{"compound": "AlZnMn2", "space_group": "P4/mmm", "method": "PBEsol", "energy of formation [eV per atom]": -0.07}
{"compound": "W2SSeTe2", "space_group": "P3m1", "system": "at p = 0.5 GPa", "method": "rev-vdW-DF2", "mean electron mass [electron masses]": 0.48}
{"compound": "VMg14Na", "space_group": "P-6m2", "method": "LDA (VWN)", "density of states within about 0.4 eV of the Fermi level [states/eV per atom]": 0.545, "spin polarisation near the Fermi level [%]": 11.51, "largest spin moment on one atom [μB]": 2.533}
{"compound": "SnPbSeTe", "space_group": "P4/mmm", "system": "biaxial ε∥ = +1.5%, (001) plane", "method": "PBEsol", "energy relative to the unstrained cell [meV/atom]": 5.336, "mean in-plane stress, positive in tension [GPa]": 1.866}